Calculated properties

| crystal | symmetry | system | functional | remark | result |
|---|---|---|---|---|---|
| SnS-type Sn2SSe monolayer, SnS side up and SnSe side down | - | uniform P reversal, clamped lattice | HSE06 on r2SCAN+rVV10 geometries | not checked against measurements; not at this method's own saddle | barrier to polarisation reversal 111.83 meV per 4-atom cell |
| defect complex of C_O and H near the interface of amorphous SiO2 on amorphous InGaZnO4 | - | 2.2 Å deep in a-InGaZnO4, measured from interface 2 | DFT-HSE06 | one site in one model; the passivant doesn't stay bonded at the defect; this method missed its lab check | A_iso(17O) of the atom with the highest spin population, q = +4 -23.2 MHz |
| SiO2 on (001)-oriented Si0.75Ge0.25 strained to match the silicon lattice | - | Ge atom (bonded to 4 Si at 2.41 to 2.70 Å; 2.1 Å from the defect's centre; 6.6 Å into the Si0.75Ge0.25 from the interface) at a Ge vacancy (charge -2; 7.7 Å into the Si0.75Ge0.25 from the interface) in a stack | DFT-HSE06 | one small model of the interface; the alloy is an ordered stand-in | IAO atomic charge of germanium in the electronic ground state -0.20 e |
| amorphous Al2O3 on an amorphous SiO2 substrate | - | Al atom (bonded to 3 O at 1.74 to 1.89 Å and 1 Al at 2.67 Å; 1.4 Å from the defect's centre; at the interface) at an O vacancy (charge 0; 0.5 Å into the amorphous Al2O3 from the interface) in a stack | DFT-HSE06 | one small model of the interface | IAO atomic charge of aluminum in the electronic ground state 0.90 e |
| Ga2O3 in the amorphous phase | - | Ga atom (bonded to 5 O and 1 H; to 5 O without the defect; 2.05 Å from the defect) at interstitial H (charge -1; as H on metal; nearest metals Ga at 1.6 Å, Ga at 2.0 Å, Ga at 3.1 Å, Ga at 3.6 Å and Ga at 3.6 Å) | DFT-r2SCAN | such values missed their lab check; a learned potential made the glass; usually not the lowest form at this charge | ⁷¹Ga quadrupole coupling C_Q (eQV_zz/h) -12.4 MHz; electric-field-gradient (EFG) asymmetry η 0.68 |
| bare (111)-oriented platinum surface | - | ordered monolayer of C6H6O (R-OH → RO* + ½ H2, R = phenyl), coverage 3.75 molecules nm⁻², 1 per surface cell | rev-vdW-DF2 | not checked against measurements | monolayer formation energy per molecule from the uncoated substrate and the vapor (negative values favorable) -0.35 eV; monolayer formation energy per unit area from the uncoated surface and the gas (negative if favourable) -1.3 eV/nm²; WF of the uncoated surface 5.98 eV |
| one Sn atom on free-standing monolayer 1H-MoS2 with Re in place of one Mo | - | - | r2SCAN+rVV10 | this method missed its lab check | transition-state energy for penetration relative to the free atom 3.89 eV; ΔETS for passing through the sheet (ref. bulk Sn) 7.28 eV; ETS for penetration vs. adatom on the pristine sheet 5.08 eV |
| monoclinic ZrO2 | P21/c | N–Ta complex (N_O–Ta_Zr), charge -1, spin 1/2, on the O site with 4 Zr at a mean 2.21 Å, about C1 symmetry, nucleus: Zr with 6 O at 2.07 to 2.32 Å and 1 N at 2.19 Å, 3.26 Å from the atom with the most spin | DFT-HSE06 | hardly checked against measurements for such a metal; the isotropic part is numerically unsure by about 3 MHz; the isotropic part lacks core polarization | smallest-magnitude principal value of the ⁹¹Zr hyperfine tensor 10.9 MHz; intermediate-magnitude principal value of the ⁹¹Zr hyperfine tensor 13.0 MHz; ⁹¹Zr hyperfine interaction tensor eigenvalue of greatest magnitude 18.2 MHz |
| sapphire (Al2O3) | - | F–Zr complex (F_O–Zr_Al), charge -1, spin 1/2, about C1 symmetry, nucleus: O with 3 Al at 1.81 to 1.98 Å and 1 Zr at 2.15 Å, 2.15 Å from the atom with the most spin | DFT-HSE06 | - | p-projected spin magnetization within the atom's PAW sphere 0.017 electrons |
| Nb4N3 | I4/mmm | substitutional In impurity at the N site, most favorable crystallographically distinct site | DFT-r2SCAN | not checked against measurements | In impurity formation energy, referenced to bulk In and N2 9.98 eV |
| α-quartz SiO2 | P3221 | Al on Si's site next to interstitial Cu, in its lowest form at each charge | DFT-HSE06 | the supercell may bias an open shell's anisotropy; not checked against measurements | min eig(Pij), elastic dipole tensor, q = +1, EF − E_VBM = 0 (positive for expansion) -1.7 eV; intermediate principal value of the elastic dipole tensor (positive = expansive) for charge state +1, Fermi level at the VBM 2.5 eV; maximum eigenvalue of the elastic dipole tensor Pij for q = +1 and EF = E_VBM (positive = expansive) 6.7 eV |
| MgO | Fm-3m | C interstitial, q = +4, without phonon-carrier scattering | PBEsol (partly with r2SCAN force constants) + T-matrix and Boltzmann transport | the same calculation in r2SCAN missed its lab check on dopants that give free carriers; the defect's scattering is probably a little low | kL (300 K, defect conc. 1e17 cm⁻³) 54.2 W m⁻¹ K⁻¹; κph (T = 300 K, n_def = 1 × 10¹⁸ cm⁻³) 53.7 W m⁻¹ K⁻¹; κL at 300 K with 1 × 10¹⁹ defects/cm³ 49.8 W m⁻¹ K⁻¹; phononic thermal conductivity at 300 K with 1 × 10²⁰ defects per cubic centimeter 32.2 W m⁻¹ K⁻¹; phonon thermal conductivity at 300 K and a defect density of 1 × 10²¹ cm⁻³ 13.0 W m⁻¹ K⁻¹ |
| hydroxylated monoclinic HfO2(-111), with 2.3 terminal OH and 2.3 bridging OH per nm² | - | reaction O-H* + NbF5 → O-NbF4* + HF (first ligand exchange), 1.31 nm² cell | transition-state theory on rev-vdW-DF2//r2SCAN+rVV10 | r2SCAN+rVV10 missed its lab check on barriers; other bonds change too; the products lie above the transition state | base-10 logarithm of the forward reaction rate constant (s⁻¹) from the adsorbed complex at 100 °C 0.7; base-10 logarithm of the forward reaction rate constant (s⁻¹) from the adsorbed complex at 200 °C 3.3; base-10 logarithm of the forward reaction rate constant (s⁻¹) from the adsorbed complex at 300 °C 5.0; base-10 logarithm of the forward reaction rate constant (s⁻¹) from the adsorbed complex at 400 °C 6.1 |
| amorphous In2O3 | - | O atom (neighbours In at 2.10 Å (which has 5 O), In at 2.26 Å (6 O), In at 2.27 Å (6 O), In at 2.35 Å (6 O)), defect-free, quenched sample 7, 1 eV broadening, energy scale calibrated to ZnO's measured peak | r2SCAN with a full core hole | not checked against measurements; a learned potential made the glass | O K-edge σ_abs at peak 1 of 3 1.17 Mb; σ_abs at O K-edge peak 2 of 3 0.59 Mb; oxygen K-edge X-ray absorption cross section at peak 3 of 3 0.85 Mb |
| rock-salt MgO with 4 Ga for Mg and 2 Mg vacancies in 16 formula units | - | lowest arrangement found, stress-free, space group C2/m, pseudocubic axes a ≤ b ≤ c, single domain at 0 K and fixed strain | r2SCAN+rVV10 with PBEsol's Born charges and ε∞ | not checked against measurements; r2SCAN+rVV10 misses the rise in permittivity seen in real (Be,Mg)O films | large-signal permittivity along c over ±1 MV/cm 20.5; induced polarisation along the c axis at 1 MV/cm 1.72 μC/cm2; dielectric energy density at an applied field of 1 MV/cm in the c direction 0.87 J/cm³ |
| cubic ZnTe | - | substitutional Ge impurity at the Te site, defects of charge -2 at 1×10²⁰ cm⁻³, 300 K, single-mode relaxation time approximation, no scattering by free electrons or holes | PBEsol (partly with r2SCAN force constants) + T-matrix and Boltzmann transport | the same calculation in r2SCAN missed its lab check on dopants that give free carriers; the defect's scattering is probably a little low; the change in the bonds probably reaches beyond the atoms calculated | vibrational frequency below which modes carry 50% of the phonon heat flux 0.88 THz; phonon MFP Λ at κ_cum/κL = 50% 530 nm |
| 4H-SiC(0001) surface with 1 ML OH (one per outermost Si atom) | - | ordered monolayer of the aminosilane C6H17NSi (O-H* + R-SiMe2(NMe2) → O-SiMe2R* + HNMe2, R = ethyl), coverage 3.05 molecules nm⁻², 1 per surface cell | rev-vdW-DF2 | not checked against measurements; on the hexagonally stacked one of this polytype's two terraces | monolayer formation energy per molecule from the uncoated substrate and the vapor (negative values favorable) -0.44 eV; monolayer formation energy per unit area from the uncoated surface and the gas (negative if favourable) -1.4 eV/nm² |
| amorphous Ga-Zn oxide (Ga:Zn = 1:2) | - | O atom (neighbours Ga at 1.82 Å (which has 3 O), Zn at 1.92 Å (4 O), Zn at 1.96 Å (4 O); 3.38 Å from the defect) at an O vacancy holding one H (charge 0; as H on metal; the missing O was bonded to 1 Ga and 2 Zn; nearest metals Zn at 1.7 Å, Ga at 1.9 Å, Zn at 2.3 Å, Zn at 3.2 Å and Zn at 3.4 Å) | DFT-r2SCAN | a learned potential made the glass; it may ionize in a larger cell; this form is never the stable one in HSE06 | integrated s spin density within the atom's PAW sphere 0.006 electrons; p-projected spin density integrated over the atomic PAW sphere 0.063 electrons |
| the aqueous oxidation of the Si-Si bond of Si(SiH3)(OH)2-SiH3 (a cluster model of silicon) by HO2⁻ | - | 6 further explicit waters, etchant at 1 mol/L, multistep oxidation | ωB97M-V/SMD//B3LYP-D4 | this method missed its lab check | electronic energy ΔE of the prereaction complex referenced to the free reactants -79.3 kJ/mol; TS1 electronic energy relative to the free reactants (Si-O bond forms) -54.2 kJ/mol; ΔEel(separated reactants → intermediate adduct) -71.3 kJ/mol; ΔEel of the second saddle point vs. separated reactants, Si-O forms, Si-Si breaks, O-O breaks and H transfer -48.0 kJ/mol; E_elec(PC) rel. to isolated reactants -625.4 kJ/mol |
| bilayer of GaSe-type In2SSe (S-In-In-Se from the bottom) in AbbA AbbA stacking | - | stacking listed bottom to top, anions in uppercase | optB86b-vdW | not checked against measurements | out-of-plane potential difference (top minus bottom, in vacuum) 473.5 mV |
| surface reaction Mo(CH2CHCHCH2)3_ads → Mo(CH2CHCHCH2)2(CH2CHCHCH)_ads + H_ads on single-crystal Mo(110) | - | - | rev-vdW-DF2 | - | ν_imag of the transition state (magnitude, slab frozen) 783 cm^-1; net Bader charge of the adsorbate at the transition state -3.15 e; zero-point energy correction to the forward activation energy -0.13 eV |
| near-interfacial V_O defect containing 2 added H atoms, a-HfO2 on a-SiO2 | - | 0.8 Å deep in a-SiO2, measured from interface 1 | DFT-HSE06 | one site in one model; the passivant doesn't stay bonded at the defect; an unsure charge correction; this method missed its lab check | thermodynamic charge-state transition energy (+4/+2) measured from the valence band top of amorphous HfO2 1.91 eV |
| gaseous Zn(SH) | - | name: (sulfanyl)zinc | G0W0@ωB97X-D3(BJ)//ωB97X-D3(BJ) | not checked against measurements | BE of occupied level 1 (levels counted from the highest, degeneracies grouped) 8.2 eV; BE of occupied level 2 (levels counted from the highest, degeneracies grouped) 9.5 eV; BE of occupied level 3 (levels counted from the highest, degeneracies grouped) 10.9 eV; BE of occupied level 4 (levels counted from the highest, degeneracies grouped) 11.7 eV; BE of occupied level 5 (levels counted from the highest, degeneracies grouped) 13.6 eV; BE of occupied level 6 (levels counted from the highest, degeneracies grouped) 17.5 eV |
| mixed OH- and H-terminated Ge(100)-(2×1), one of each on every dimer, OH all on one side of the dimer row | - | reaction O-H* + Si2Cl6 → O-Si(SiCl3)Cl2* + HCl (first ligand exchange; SiCl3 = trichlorosilyl), periodic surface cell, 1.28 nm² | transition-state theory on rev-vdW-DF2//r2SCAN+rVV10 | r2SCAN+rVV10 missed its lab check on barriers; a barrierless path may exist; a lower path may exist; this method's largest rise lies between other states | log10 of the surface reaction rate constant in s⁻¹, starting from the adsorbed state, at 100 °C 8.7; log10 of the surface reaction rate constant in s⁻¹, starting from the adsorbed state, at 200 °C 9.5; log10 of the surface reaction rate constant in s⁻¹, starting from the adsorbed state, at 300 °C 9.9; log10 of the surface reaction rate constant in s⁻¹, starting from the adsorbed state, at 400 °C 10.3 |